Calculated properties

HSE06 run on BaCa₂Zn₂Ga₂(112̄0) surface (#166), 9.1 Å thick film finished: density of states within about 0.2 eV of the Fermi energy = 0.308 states/eV per atom
BEEF-vdW run on IrSn (#164), Zr at the Sn position, on 1 of 18 sublattice sites finished: density of states within about 0.4 eV of the Fermi energy = 0.429 states/eV per atom
PET-MAD-S 1.6+D3(BJ) (machine-learned potential) run on Mg2BrI3 (Pm) finished: bulk modulus = 17 GPa
PBEsol run on TiAl3-type Pd₃In (#139) (remark: doubtful: the average over energy may be far from the value at the Fermi level itself, and can even change the other way) finished: density of states within about 0.4 eV of the Fermi energy = 0.587 states/eV per atom
HSE06 run on La₂Rh₂Bi(100) surface (#127), 11.5 Å thick film finished: calculated band gap = 0.00 eV
r2SCAN+rVV10 run on K₄MnBr₆ (#167), neutral Mn-on-Br antisite, relative to the pure elements, supercell of 44 atoms (remark: doubtful: it includes the strain energy of another functional's geometry) finished: defect formation enthalpy ΔHf = 6.47 eV
HSEsol run on B20 PtAl (#198) finished: density of states within about 0.4 eV of the Fermi energy = 0.192 states/eV per atom
GW (G0W0@r2SCAN) run on Cs₂TaSI₅ (#107), Br at the S position, on 1 of 4 sublattice sites finished: calculated maximum bandgap in the neighbourhood of the Fermi energy = 1.325 eV, calculated E_gap (HOMO-LUMO) = 1.188 eV
r2SCAN+D3(BJ) run on 4H hexagonal Ag(112̄0) surface, 5.7 Å thick film finished: E_vac − EF = 4.12 eV [experimental value: Ag (fcc, Fm-3m): work function = 4.31 eV (thermionic)]
r2SCAN+D3(BJ)-ATM+SOC run on Nb₄Cu₃ (#65), Hf at the Nb position (15-fold site), on 1 of 16 sublattice sites (remark: doubtful: it includes the strain energy of another functional's geometry) finished: ΔE_sub = -0.39 eV
r2SCAN run on SrPd₂Bi(010) surface (#33), 9.7 Å thick film finished: mean NN distance = 2.817 Å, film thickness (nucleus to nucleus) = 8.536 Å, shortest nearest-neighbor distance = 2.648 Å
PBEsol+SOC run on URuB4 (Cmmm), (010) surface, 9.3 Å film finished: density of states within about 0.2 eV of the Fermi energy = 1.060 states/eV per atom
r2SCAN+SOC run on Y₃C(010) surface (#71), 9.9 Å thick film finished: E_vac − EF = 2.66 eV
LDA run on Al₃BP₃As (#25), Se at the As position, on 1 of 4 sublattice sites (remark: doubtful: it includes the strain energy of another functional's geometry) finished: ΔE_sub = -0.06 eV
r2SCAN run on WFe₂Al(110) surface (#123), 16.1 Å thick film finished: γ_surf = 2.53 J/m²
PBEsol run on Mg₃Bi₂(0001) surface (#167), 14.3 Å thick film finished: γ_surf = 0.39 J/m²
MACE-MPA-0 (machine-learned potential) run on Ti₂FePdSb₂ (#122) finished: G_Hill = 50.43 GPa, Young's modulus E in the Hill approximation = 135.2 GPa, elastic modulus C11 = 210.2 GPa, elastic modulus C12 = 104.3 GPa, elastic modulus C13 = 101.3 GPa, elastic modulus C33 = 236.6 GPa
r2SCAN+D3(BJ)-ATM run on SrRuP₂O₈ (#12), Si at the P position, on 1 of 6 sublattice sites finished: net spin magnetic moment per cell = 7 μ_B, largest atomic spin magnetic moment = 1.425 μ_B
SevenNet-l3i5 (machine-learned potential) run on CuGaSn2O6 (R3), neutral Ga-on-Cu antisite, 40-atom cell, from the pure elements finished: defect formation enthalpy ΔHf = -1.12 eV
PET-MAD-S 1.6 (machine-learned potential) run on Y₆ScAlN₈ (#166), neutral Sc-on-Y antisite (site 3 of 3), relative to the pure elements, supercell of 48 atoms finished: defect formation enthalpy ΔHf = -0.43 eV
PBEsol run on MgLa₂NbO₆(112̄0) surface (#148), 5.7 Å thick film finished: γ_surf = 1.02 J/m²
rev-vdW-DF2 run on Sc₆Pd₅In (#12), neutral Sc vacancy defect (next to 1 In, 7 Pd and 6 Sc), relative to the pure elements, supercell of 24 atoms (remark: doubtful: it includes the strain energy of another functional's geometry) finished: defect formation enthalpy ΔHf = 1.76 eV
HSE06+D3 run on MgB₂F₈ (#12), free-standing 2D crystal, 1-layer slab finished: calculated direct band gap = 10.62 eV
PBEsol run on Cr8Ru (I4/mmm), (110) surface, 6.0 Å film (remark: doubtful) finished: E_vac − EF = 4.98 eV